We ran rev-vdW-DF2 on MoO2(CH3C(O)CHC(CH2)O)(acac) adsorbed on Mo(321) (acac: acetylacetonate) (remark: this method missed its lab check) and found that its formation energy (against Mo(s), CH4(g), H2O(g) and H2(g)) is 2.39 eV.